At the r²SCAN level, BaIn3Mg3 (Pmmn, no. 59) shows a Drude plasma energy ħΩ_p of 3.04 eV, an rms electron group velocity at E_F of 5.29 ×10⁵ m/s, a ρ·λ of 30.4 ×10⁻¹⁶ Ω m², a plasma frequency along the direction where it is lowest of 2.28 eV, a Drude plasma energy (maximum over directions) of 3.77 eV and a ρ × λ (best axis) of 20.9 ×10⁻¹⁶ Ω m².
According to r2SCAN+rVV10, Ba3SiF (C2/m) has a Drude plasma energy ħΩ_p of 1.02 eV, an rms electron group velocity at E_F of 2.17 ×10⁵ m/s, a ρ·λ of 112 ×10⁻¹⁶ Ω m², a plasma frequency along the direction where it is lowest of 0.90 eV, a Drude plasma energy (maximum over directions) of 1.15 eV and a ρ × λ (best axis) of 86.3 ×10⁻¹⁶ Ω m².
At the r²SCAN level, Au9Ca2Sn (R-3m, no. 166) shows a Drude plasma energy ħΩ_p of 4.11 eV, an rms electron group velocity at E_F of 7.20 ×10⁵ m/s, a ρ·λ of 22.5 ×10⁻¹⁶ Ω m², a plasma frequency along the direction where it is lowest of 3.88 eV, a Drude plasma energy (maximum over directions) of 4.54 eV and a ρ × λ (best axis) of 19.9 ×10⁻¹⁶ Ω m².
At the r²SCAN level, BaCa3Zn3 (R-3m, no. 166) shows a Drude plasma energy ħΩ_p of 2.44 eV, an rms electron group velocity at E_F of 3.74 ×10⁵ m/s, a ρ·λ of 34.1 ×10⁻¹⁶ Ω m², a plasma frequency along the direction where it is lowest of 2.35 eV, a Drude plasma energy (maximum over directions) of 2.49 eV and a ρ × λ (best axis) of 32.9 ×10⁻¹⁶ Ω m².
According to r²SCAN, InPdTb (P-62m, no. 189) has a Drude plasma energy ħΩ_p of 3.73 eV, an rms electron group velocity at E_F of 3.54 ×10⁵ m/s, a ρ·λ of 16.1 ×10⁻¹⁶ Ω m², a plasma frequency along the direction where it is lowest of 2.93 eV, a Drude plasma energy (maximum over directions) of 4.97 eV and a ρ × λ (best axis) of 9.66 ×10⁻¹⁶ Ω m².
At the r²SCAN level, Ba3YPd2O9 (P-3m1) shows a Drude plasma energy ħΩ_p of 1.00 eV, an rms electron group velocity at E_F of 0.96 ×10⁵ m/s, a ρ·λ of 50.9 ×10⁻¹⁶ Ω m², a plasma frequency along the direction where it is lowest of 0.99 eV, a Drude plasma energy (maximum over directions) of 1.02 eV and a ρ × λ (best axis) of 46.2 ×10⁻¹⁶ Ω m².
According to r²SCAN, C2Hf3Se2Zr (P3m1, no. 156) has a Drude plasma energy ħΩ_p of 3.08 eV, an rms electron group velocity at E_F of 6.01 ×10⁵ m/s, a ρ·λ of 33.6 ×10⁻¹⁶ Ω m², a plasma frequency along the direction where it is lowest of 2.42 eV, a Drude plasma energy (maximum over directions) of 3.36 eV and a ρ × λ (best axis) of 27.8 ×10⁻¹⁶ Ω m².
According to r²SCAN, La2NiSi3 (P6/mmm, no. 191) has a Drude plasma energy ħΩ_p of 2.86 eV, an rms electron group velocity at E_F of 3.49 ×10⁵ m/s, a ρ·λ of 21.9 ×10⁻¹⁶ Ω m², a plasma frequency along the direction where it is lowest of 2.70 eV, a Drude plasma energy (maximum over directions) of 2.93 eV and a ρ × λ (best axis) of 21.6 ×10⁻¹⁶ Ω m².